{"compound": "Hf4InGa", "space_group": "C2/m", "method": "vdW-DF3-opt1", "mean atomic volume [Å3/atom]": 20}
{"compound": "Ti3Mn", "space_group": "Immm", "method": "DFT-PBEsol", "mean atomic volume [Å3/atom]": 15}